GGA-PBEsol predicts that a Mn₂Fe₃Pd(010) slab (C2/m) (film 5.3 angstroms in thickness) (remark: doubtful) has a work function of 4.6 eV.

r²SCAN+D3(BJ) gives a 2D form of GeTiTe₃ (R3̄) (1 ML) (remark: doubtful) a work function of 4.8 eV.

r²SCAN+rVV10 gives a 2D form of HfSnS₂Te₂ (P2/m) (2L) (remark: doubtful) a work function of 5.5 eV.

GGA-PBEsol gives the (100) surface of CaAuIn (Pnma) (10.9 Å film) a work function of 2.8 eV.

r²SCAN predicts that a Sc₃Cu(010) slab (Immm) (film 4.8 angstroms in thickness) has a work function of 3.4 eV.

GGA-PBEsol gives a (110)-cut slab of LaCu₂ (roughly 13 angstroms thick) a work function of 3.2 eV.

DFT-LDA gives a SrAg₄(100) slab (I4/mmm) (film 6.4 angstroms in thickness) a work function of 3.8 eV.

MS-B86bl predicts that the (11-20) surface of Mg2InN (P63/mmc) (8.0 Å film) has a work function of 3.7 eV.